At the HSE06 hybrid DFT level, ZrGeO4 in I41/a (+2.25% shear strain between [100] and [001]) shows a calculated band-gap energy of 5.84 eV.

At the PBEsol+DMFT level, intermetallic Ni3Cu2Al in C2/m, monoclinic shows a calculated band-gap energy of 0.00 eV.

At the HSE06 hybrid DFT level, Ag4SbBi in F-43m, cubic shows a calculated band-gap energy of 0.00 eV.

At the HSE06 hybrid DFT level, TiWAl10 in P312 shows a calculated band-gap energy of 0.00 eV.

At the r2SCAN meta-GGA level, intermetallic Ag5Pd3Al in Imm2, orthorhombic (ε_biax = +2.4% in the (010) plane) shows a calculated band-gap energy of 0.00 eV.

According to B3PW91, Zn6S5Se in P31m, trigonal has a calculated band-gap energy of 3.56 eV.

According to DFT (PBEsol), the lithium magnesium titanium sulfide Li2MgTiS4 in I-4, tetragonal has a calculated band-gap energy of 2.32 eV.

At the HSE06 hybrid DFT level, the niobium vanadium oxide NbV3O10 in P1, triclinic (at 6 gigapascals) shows a calculated band-gap energy of 2.98 eV.

At the DFT-LDA level, intermetallic NbMoRu2Co2 in Cm, monoclinic shows a calculated band-gap energy of 0.00 eV.

According to DFT (PBEsol), intermetallic TiRhCoPb in R3m, rhombohedral (remark: doubtful: the gap is so narrow that the bands may be crossed or inverted) has a calculated band-gap energy of 0.09 eV.

According to HSEsol, the lithium zirconium iridium silicide LiZrIrSi in F-43m, cubic has a calculated band-gap energy of 2.13 eV.

At the HSE06+D3(BJ) level, C7H8N4Te in P21, monoclinic shows a calculated band-gap energy of 2.36 eV.

According to PBEsol+D3(BJ), CsCdAs3O6 in R3 has a calculated band-gap energy of 2.49 eV.

At the HSE06 hybrid DFT level, intermetallic NiPd2CuSn4 in C2/m, monoclinic (uniaxial strain ∥ [001]: -1.2%) shows a calculated band-gap energy of 0.00 eV.

According to SCAN+rVV10, InGaAl5P7 in R3m has a calculated band-gap energy of 1.39 eV.

At the BLYP level, Au2K2SeS5 in C2, monoclinic shows a calculated band-gap energy of 1.48 eV.